First-principles data

Ru on Ag's site at the intrinsic stacking fault on (111) in Ag in Fm-3m was studied in r2SCAN (remark: this method missed its lab check), where its Δγ per 1% of sites (dilute random solution estimate) equals 5.4 mJ/m².

Within B3LYP-D4/C-PCM with no outer waters, [Zr(C₂H₃O₂)(OH)₄(H₂O)]⁻(aq) (distorted octahedral, singlet, ligand bound by 1 carboxyl O; ligand, in any protonation state: acetate) is found to have a highest normal-mode frequency (harmonic) of 3843 1/cm.

Within rev-vdW-DF2, one Cu atom on free-standing monolayer 1H-TaS2 with O in place of one S of the upper face (where it lands from above) is found to have a Bader charge of Cu of 0.58 e, a Hirshfeld atomic spin moment, Cu of 0.00 μ_B, a net spin magnetization of 0 μ_B, a shortest Cu-S distance of 2.25 angstrom and a shortest Cu-Ta distance of 2.66 angstrom.

Within PBEsol on r2SCAN+rVV10 geometries, Zr-substituted perovskite SrTiO₃ (1 Zr on Ti sites per 4 formula units) ((111) film clamped to the lattice of SrRuO3, space group P1, pseudocubic axes a ≤ b ≤ c) (remark: this method missed its lab check; for one orientation of the dopants) is found to have an a-axis high-frequency permittivity ε∞ of 5.73, an ε∞ (E ∥ b) of 5.73 and a c-axis electronic dielectric constant of 5.59.

HCHO* → HCO* + H* on Ni/Si-terminated NiSi(111) was studied in optB88-vdW//rev-vdW-DF2 (remark: not checked against measurements), where its reaction energy at infinite separation of the adsorbed species equals -0.07 eV.

Within optB88-vdW//rev-vdW-DF2, the reaction NbCp(CO)4* + H* → Nb(CO)4* + CpH* on Si-terminated NbSi2(10-12) (remark: the same calculation in rev-vdW-DF2 missed its lab check; the saddle is only one stage's, and another may be higher; the barrier may be far too high, as the path may not begin at the reactant's lowest pose; DFT didn't follow the whole path) is found to have a barrier height from the separately adsorbed reactants of 1.82 eV.

Within LC-ωPBE-D3(BJ)/SMD//B3LYP-D4, the aqueous oxidation of the Si-H bond of Si-H on the dimer of a nine-atom cage cut from Si(100) and capped with H (a cluster model of silicon) by HO2⁻ (3 additional explicit water molecules, 1 M etchant, stepwise oxidation) (remark: this method missed its lab check) is found to have a Gibbs free energy of association of the separated reactants into the reactant complex at 25 °C of 14.4 kJ mol⁻¹, a first transition-state free energy referenced to the reactants at infinite separation (silicon–oxygen bond formation, 25 °C) of 37.2 kJ mol⁻¹, a ΔG of the adduct intermediate with respect to the separate reactants at 25 °C of 29.9 kJ mol⁻¹, a ΔG(25 °C) for separated reactants → TS2 (Si–H and O–O cleavage with H–O formation and H transfer) of 114.4 kJ mol⁻¹ and a Gibbs free energy of the product complex relative to the separated reactants at 25 °C of -409.4 kJ mol⁻¹.

An O atom (bonded to 2 In and 2 Zn; 3.57 Å from the defect) at an O vacancy holding two H (charge +2; as one H on metal and a hydroxyl; the missing O was bonded to 4 In; nearest metals In at 2.1 Å, In at 2.3 Å, In at 2.6 Å, In at 2.6 Å and In at 3.3 Å) in amorphous mixed oxide of indium, gallium and zinc in the atomic proportions 4:2:3 was studied in r2SCAN (remark: such values missed their lab check; a learned potential made the glass), where its C_Q(¹⁷O) equals -4.30 MHz and its electric field gradient asymmetry parameter equals 0.83.

Within optB88-vdW//rev-vdW-DF2, the conversion of cyclic BBB to open-chain BBB (both adsorbed) on Ru(0001) (remark: the same calculation in rev-vdW-DF2 missed its lab check) is found to have a forward activation barrier from the adsorbed reactant of 0.10 eV.

Within r2SCAN+rVV10, a shorted capacitor of tetragonal (P4mm) BaTiO3 (001) between V(001) electrodes (17 cation planes thick, ending in TiO2, bcc V strained to fit the film, abrupt single-domain model, at the interface that the polarization points away from) (remark: not checked against measurements; the electrode is strained by up to 5.9%) is found to have an areal number density of film O to electrode V contacts of 12.7 per nm², a shortest distance from a film oxygen atom to an electrode vanadium atom of 1.92 angstrom, an average O(film)–V(electrode) contact distance of 1.93 angstrom, an areal number density of film Ti to electrode V contacts of 31.8 per nm², a shortest distance from a film titanium atom to an electrode vanadium atom of 2.89 angstrom and an average Ti(film)–V(electrode) contact distance of 3.03 angstrom.

Within HSE06, oxygen vacancy near the a-ZrO₂/a-Al₂O₃ interface (0.1 Å deep in the a-Al₂O₃ layer measured from interface 1, bonded to 1 Al and 2 Zr) (remark: one site in one model; the glass itself may hold the carrier; the defect moves or rebonds away from this site; this method missed its lab check) is found to have a (+1/-1) charge transition level above the a-ZrO₂ VBM of 4.91 eV, a trap depth below the conduction band of amorphous ZrO₂, +1/-1 transition of 0.15 eV, a (+1/-1) charge transition level above the a-Al₂O₃ VBM of 4.96 eV and a trap depth below the conduction band of amorphous Al₂O₃, +1/-1 transition of 0.48 eV.

Within LC-ωPBE-D3(BJ)/SMD//B3LYP-D4 with no outer waters, the aqueous equilibrium [Al(H2O)6]³⁺ + C2H4O7P2⁴⁻ ⇌ [Al(C2H5O7P2)(OH)(H2O)3]⁻ + 2 H2O (ligand, in any protonation state: 1-hydroxyethane-1,1-diphosphonate) (remark: the same calculation in ωB97M-V/SMD missed its lab check; the method's mean absolute error on like measurements is 8.8 log units) is found to have a binding constant expressed as log10 K at 25 °C of 50.7.